Calculated properties

Compound  Symmetry  Case  experimental value  Theory  Remark  E_form [eV per atom]
Mn2SbBi  P-6m2, hexagonal  -  -  SevenNet-0 (machine-learned potential)  -  0.1
Zn3S2Se  Cm, monoclinic  -  -  PET-OMAD-S (machine-learned potential)  -  -0.8
LaLuSc2Al4O12  C2/m, monoclinic  -  -  DFT-r2SCAN  doubtful: it includes the strain energy of another functional's geometry  -3.5
TiV2MoSi8  Pmm2, orthorhombic  -  -  DFT-PBE  -  -0.3
PdCo2  P63/mmc, hexagonal  -  -  DFT-PBE  -  0.2
CoFe2O4  Fd-3m  -  formation enthalpy -1087.8 kJ/mol  DFT-PBEsol  doubtful: it includes the strain energy of another functional's geometry  -1.1
Ru2CoAl3  Cmmm, orthorhombic  -  -  rev-vdW-DF2  doubtful: it includes the strain energy of another functional's geometry  -0.6
ordered Al0.5In1.5PO5  P1, triclinic  -  -  DFT-PBE  doubtful: it includes the strain energy of another functional's geometry  -1.9
Pb2BiSb3O6S6  P1, triclinic  -  -  DFT-PBEsol  -  -0.7
Li4H8O4IBr2Cl  Pm  -  -  DFT (LDA)  doubtful: it includes the strain energy of another functional's geometry  -1.5
In2Te5  I4/m, tetragonal  -  In2Te5 (phase not stated): formation enthalpy -175.3 kJ/mol (298.15 K)  DFT-PBEsol  -  -0.2
ZrTiSi4  Amm2  -  -  DFT-PBEsol  -  -0.7
ordered WTiS2.5Te1.5  Cm, monoclinic  -  -  r²SCAN+D3(BJ)  -  -0.8
ordered BiSbTe0.5Se2.5  -  isolated sheet  -  PET-OMat-S (machine-learned potential)  -  -0.3
ordered In0.75Ga0.25Se0.625S0.375  Pm, monoclinic  -  -  PET-OMat-S+D3(BJ) (machine-learned potential)  -  -0.5
PtSSe  P21/m  sheet, 1 layer  -  r²SCAN+D3(BJ)  -  -0.4
ordered BaMo0.5W0.5O4  I-4, tetragonal  -  -  DFT-r2SCAN  doubtful: it includes the strain energy of another functional's geometry  -2.8
ordered YSc0.5Al0.5N2  R3m, rhombohedral  -  -  DFT-r2SCAN  -  -1.7
Cs4AgAu3O4  Fmm2, orthorhombic  -  -  SevenNet-l3i5 (machine-learned potential)  -  -0.8
ZrTiN2Cl2  P2/m  -  -  DFT-r2SCAN  doubtful: it includes the strain energy of another functional's geometry  -1.9
ordered Al0.5In0.5GaO3  Cm, monoclinic  -  -  SevenNet-l3i5 (machine-learned potential)  -  -2.0
Sc5N4P  I4/m, tetragonal  -  -  MACE-MPA-0 (machine-learned potential)  -  -1.7
WMo2C3  P-6m2, hexagonal  -  -  DFT-PBEsol  doubtful: it includes the strain energy of another functional's geometry  -0.3
ordered Sn0.75Ge0.25F2  C2, monoclinic  -  -  DFT-PBE  -  -2.2
Pd3Ag2CuSn2  Pmm2, orthorhombic  -  -  DFT-r2SCAN  -  -0.2
Mg2Sn2As3  R3m, rhombohedral  -  -  DFT-PBEsol  doubtful: it includes the strain energy of another functional's geometry  -0.2
CrMo3C2N2  P-3m1, trigonal  -  -  MACE-MPA-0 (machine-learned potential)  -  -0.1
chalcopyrite CuInSe2  I-42d  -  formation enthalpy -200 kJ/mol  DFT (LDA)  doubtful: it includes the strain energy of another functional's geometry  -0.4
Ti2NBr  P-6m2, hexagonal  -  -  MACE-MPA-0 (machine-learned potential)  -  -0.9
RuCoSi2  P4/mmm, tetragonal  -  -  RPBE  doubtful: it includes the strain energy of another functional's geometry  -0.4
β-Ga2O3  -  -  formation enthalpy -255.8 kcal/mol (298 K, combustion)  RPBE  doubtful: it includes the strain energy of another functional's geometry  -1.6
Tl2Ti2AsPSe10  Cm, monoclinic  -  -  AM05  -  -0.5